Simulation summary

Task: estimate the GLLB-SC result for orthorhombic ordered K1.5Li0.5ZnS2 [Imm2] (pressurized to 5 GPa).
Answer: me* 0.35 m_e

Task: estimate the TPSS result for rhombohedral La4Si3O12 [R-3] (remark: doubtful: the result may have an error that comes from the set-up or the analysis).
Answer: me* 1.39 m_e

Q: What does PBEsol give for tetragonal ordered Hf0.25Ti0.25Zr0.5O2 [I-42m] (+1% (100) biaxial strain)?
A: The me* is 2.92 m_e.

Q: What does WC give for monoclinic Pb3Zr2HfO9 [Pm] (remark: doubtful)?
A: The me* is 0.32 m_e.

Q: What does PBE give for rhombohedral Li2HfWO6 [R3] ([0001] axis strained uniaxially by +2.4%) (remark: doubtful)?
A: The me* is 1.32 m_e.

Q: What does LDA give for orthorhombic CdTiO2Cl2 [Pmm2] (remark: doubtful)?
A: The me* is 0.97 m_e.

Q: What does PBE give for orthorhombic Ba3ZrTi2O9 [Pmm2] (pressurized to 4 GPa)?
A: The me* is 0.74 m_e.

Task: estimate the LDA+U result for tetragonal hafnium(IV) oxide (HfO2) [P42/nmc].
Answer: me* 0.86 m_e

Task: estimate the PBE result for tetragonal hafnium germanate (HfGeO4) [P-4m2] (constrained to the HfVO4 lattice).
Answer: me* 0.23 m_e

Task: estimate the PBE result for tetragonal SnZrO3 [P4mm].
Answer: me* 0.35 m_e

Task: estimate the PW91 result for tetragonal BaCu2O2 [I41/amd] (-1.5% (100) biaxial strain).
Answer: me* 0.35 m_e

Q: What does PW91 give for rutile (titanium(IV) oxide) (pressurized to 6 GPa) (remark: doubtful)?
A: The me* is 0.85 m_e.
In experiments on TiO2 (anatase, I41/amd) at ambient pressure, the electron mass is 1 m_e (single crystal).